{"compound": "CsTiO₆I", "space_group": "P312", "system": "biaxially strained by -3% in the (0001) plane", "method": "MACE-MPA-0+D3(BJ) (machine-learned potential)", "strain energy [meV atom⁻¹]": 19.21, "avg. in-plane stress (+ = tension) [GPa]": -6.037}
{"compound": "LiAlI₄", "space_group": "I-4", "method": "PET-OMat-S (machine-learned potential)", "C44 [GPa]": 4.11, "Poisson's ratio (Voigt–Reuss–Hill average)": 0.226, "vL (polycrystal) [km s⁻¹]": 1.449, "isotropic aggregate VS [km s⁻¹]": 0.862, "elastic-constant Debye temperature TD [K]": 79.91}
{"compound": "CsNaLiP", "space_group": "R3m", "system": "using the CsNaLiAs cell parameters", "method": "B3PW91", "calculated Eg^dir [eV]": 1.185}
{"compound": "HfTa₂CN₂", "space_group": "I4mm", "method": "HSE12s+SOC", "volume [Å³ per atom]": 11.1}